* a-InGaZnO₄ (low density, 4.75 g/cc), Zn atom (bonded to 3 O and 1 H; to 4 O without the defect; 1.94 Å from the defect) at an O vacancy holding one H (charge +1; as H on metal; the missing O was bonded to 1 Ga and 2 Zn; nearest metals Ga at 1.8 Å, Zn at 2.1 Å, Zn at 2.8 Å, In at 3.1 Å and Ga at 3.7 Å): DFT (r2SCAN) (remark: such values missed their lab check; a learned potential made the glass) ⁶⁷Zn quadrupole coupling constant (C_Q) 33.0 MHz, η (EFG) 0.32